Formula, System, Functional, Remark, Result
reaction NH3* + Br* → NH2* + HBr* on Mo(321) precovered with 6.3 Br per nm², 1.11 nm² surface supercell, rev-vdW-DF2, -, "N-H bond length in the transition state (breaking bond) 2.09 Å; hydrogen-bromine distance in the activated complex (bond being formed) 1.47 Å; magnitude of the TS imaginary frequency with the slab atoms held fixed 26 1/cm; q_ads(TS), net Bader charge -0.50 e; ZPE correction to the forward barrier -0.17 eV"
OH-terminated monoclinic HfO2(001) (7.6 bridging OH nm⁻²), "band of the bend of OH bonded to two Hf (mixed with the bend of OH bonded to three Hf; the 4th highest in wavenumber of 4 such; one mode per cell) at the reacting site after the step O-H* + HfCl4 → O-HfCl3* + HCl, 1.1 nm² supercell", rev-vdW-DF2, "such values missed their lab check in r2SCAN+rVV10; the product may have lower forms; less sure, as it couples to atoms that were held", ω_harm 607 1/cm
amorphous SrTiO3 with one added Ru atom, "charge q = +2, E_F − E_VBM = E_g/2, mean of the per-cell minimum-energy sites", HSE06 on r2SCAN geometries, not checked against measurements; a learned potential made the glass, dissolution energy with respect to a free Ru atom -4.23 eV
wurtzite GaN with Mg on 8.33% of the cation sites and Ti on 8.33% of the cation sites, "(0001) film at +2% biaxial strain, one quasi-random Ga40Mg4Ti4N48 cell, lowest unconstrained path found for polarization reversal in 48 formula units", r2SCAN+rVV10, not checked against measurements, energy barrier for polarization reversal 92.8 meV per formula unit